Simulation summary

Calculations on a gain peak (mostly the C-O stretch of O bonded to C and Hf) in the infrared difference spectrum (after less before, reacting groups only, field normal to the surface, 20 cm-1 line width) of the step O-H* + Hf(OiPr)4 → O-Hf(OiPr)3* + iPrOH on (101) surface of α-cristobalite SiO2 with 4.9 Q³ silanols/nm² (computational cell 1.6 nm² in area) with r2SCAN+rVV10 (remark: such values missed their lab check in r2SCAN+rVV10; the product may have lower forms) yield a harm. freq. of 1164 cm⁻¹.
With rev-vdW-DF2, we obtain for the band of the bend of GeH bonded to three Ge (2 modes per cell) at the reacting site after the step GeH4(g) → GeH3* + H* (at the two atoms of one dimer (bare Ge and bare Ge)) on bare Ge(001) slab with the (2×1) reconstruction (computational cell 2.6 nm² in area) (remark: the product may have lower forms) a harmonic vibrational frequency (intensity-weighted average) of 523 cm⁻¹.
With r2SCAN+rVV10, we obtain for the band of the Hf-O stretch of OH bonded to two Hf (mixed with the bend of OH bonded to two Hf; antisymmetric Hf-O stretch of O bonded to four Hf; the higher in wavenumber of 2 such; one mode per cell) at the reacting site after the step O-HfCl3* + H2O → O-HfCl2(OH)* + HCl (earlier: HfCl4 binds at O-H and loses Cl as HCl) on hydroxylated monoclinic HfO2(-111) slab carrying 2.3 bridging and 2.3 terminal OH groups per square nanometer (computational cell 1.3 nm² in area) (remark: such values missed their lab check in r2SCAN+rVV10; the product may have lower forms) a harm. freq. of 605 cm⁻¹.
With RPBE at r2SCAN's lattice, we obtain for Si on Al's site next to a vacancy of N in wurtzite AlN (P63mc) (charge -1, Cs symmetry, local vibrational mode: the 2nd highest of 2, in a phonon gap) (remark: its lab check passed, but had no case like this) a harm. freq. of 592 cm⁻¹.
With rev-vdW-DF2, we obtain for the band of the rock of CH3 bonded to Si (the highest in wavenumber of 3 such; 3 modes per cell) at the reacting site after the step O-H* + SiMe3(NMe2) → O-SiMe3* + HNMe2 on β-Si3N4(0001) with 6.0 OH and 6.0 NH per nm² (1.5 nm² cell) (remark: such values missed their lab check in r2SCAN+rVV10; the product may have lower forms) a harmonic vibrational frequency (intensity-weighted average) of 843 cm⁻¹.
Calculations on the band of the bend of CH bonded to two C and Co (mixed with the C-C stretch of CH bonded to two C and Co; the 4th highest in wavenumber of 6 such; 2 modes per cell) at the reacting site after the step CoCp(CO)2 → Co(C5H5)(CO)* + CO* on bare Mo(110) surface (computational cell 1.1 nm² in area) with r2SCAN+rVV10 (remark: such values missed their lab check in r2SCAN+rVV10; the product may have lower forms) yield a harmonic vibrational frequency (intensity-weighted average) of 1003 cm⁻¹ and a harmonic frequency with H replaced by D of 772 cm⁻¹.
Calculations on the band of the Si-Cl stretch of Cl bonded to Si (one mode per cell) at the reacting site before the step Cl* + H* → HCl(g) (at neighbouring atoms of two dimers in one row (Si-Cl and Ge-H)) on otherwise adsorbate-free Si(001)(2×1) (computational cell 2.4 nm² in area) with r2SCAN+rVV10 yield a harm. freq. of 525 cm⁻¹ and a harmonic frequency with H replaced by D of 525 cm⁻¹.
Calculations on the band of the antisymmetric N-H stretch of NH2 bonded to two Rh (2 modes per cell) at the reacting site after the step N2H4 → NH2* + NH2* (N2H4 dissociates at its N-N bond) on bare Rh(111) surface (computational cell 1.0 nm² in area) with DFT-PBEsol (remark: such values missed their lab check in r2SCAN+rVV10; the product may have lower forms) yield a harmonic vibrational frequency (intensity-weighted average) of 3413 cm⁻¹.
With HSE06 at r2SCAN's lattice, we obtain for the Al_Zn–N_Te complex in cubic TeZn (charge 0, C3v symmetry, local vibrational mode: the highest of 4 found about its light atoms, shared by the defect's Al and N) (remark: further local modes may be missing) a harmonic vibrational frequency (64-site supercell, single k-point) of 661 cm⁻¹.
With r2SCAN+rVV10, we obtain for the band of the antisymmetric deformation of SiH3 bonded to O (mixed with the bend of OH bonded to Ga and In; the higher in wavenumber of 2 such; one mode per cell) at the reacting site after the step O-H* + SiH3(NiPr2) → O-SiH3* + HNiPr2 on a-InGaZnO4 with 6.9 surface OH sites per nm² (computational cell 1.2 nm² in area) (remark: such values missed their lab check in r2SCAN+rVV10; one small patch, and a learned potential made the glass; the product may have lower forms) a harm. freq. of 975 cm⁻¹ and a harmonic frequency with H replaced by D of 709 cm⁻¹.
With HSE06 at r2SCAN's lattice, we obtain for the Al_Zn–Sn_Zn complex in wurtzite OZn (charge +1, Cs symmetry, local vibrational mode: the 3rd highest of 7) (remark: its lab check passed, but had no case like this; the structure may be metastable in r2SCAN) a harm. freq. of 690 cm⁻¹.
With HSE06 at r2SCAN's lattice, we obtain for the Li_Ga–N_O complex in monoclinic Ga2O3 (charge +2, at a 3-fold site of O and a 4-fold site of Ga, C1 symmetry, local vibrational mode: the 2nd highest of 3, an asymmetric O-N-O stretch) (remark: its lab check passed, but had no case like this) a harmonic vibrational frequency (80-site supercell, single k-point) of 1064 cm⁻¹.
Calculations on B on Ga's site next to a vacancy of N in wurtzite GaN (P63mc) (charge +1, C3v symmetry, local vibrational mode: the 5th highest of 5, 2-fold degenerate, in a phonon gap) with DFT-r2SCAN (remark: its lab check passed, but had no case like this) yield a harm. freq. of 415 cm⁻¹ and a harmonic LVM frequency for ¹⁰B instead of ¹¹B at the defect B site of 418 cm⁻¹.
Calculations on the band of the C-O stretch of CO bonded to Mo (the higher in wavenumber of 2 such; one mode per cell) at the reacting site after the step Mo(CO)6 → Mo(CO)5* + CO* on bare Al(111) surface (computational cell 1.1 nm² in area) with r2SCAN+rVV10 (remark: such values missed their lab check in r2SCAN+rVV10; the product may have lower forms) yield a harm. freq. of 2104 cm⁻¹.
Calculations on the C_As–Ga_As complex in zinc-blende AsGa (charge +1, Cs symmetry, local vibrational mode: the 3rd highest of 3, mainly a stretch of Ga-C) with RPBE at r2SCAN's lattice (remark: the structure may be metastable in r2SCAN; the ground state's spin is unsure) yield a harmonic vibrational frequency (64-site supercell, single k-point) of 563 cm⁻¹.
With rev-vdW-DF2, we obtain for the band of the bend of CH bonded to two C and Ru (mixed with the C-C stretch of CH bonded to two C and Ru; the highest in wavenumber of 5 such; 3 modes per cell) at the reacting site after the step RuCp2 → C10H9Ru* + H* (RuCp2 dissociates at a C-H bond of a ring) on (2×2)-O/Ru(0001), 0.25 ML in hcp hollow sites (computational cell 1.0 nm² in area) (remark: such values missed their lab check in r2SCAN+rVV10; the product may have lower forms) a harmonic vibrational frequency (intensity-weighted average) of 1393 cm⁻¹.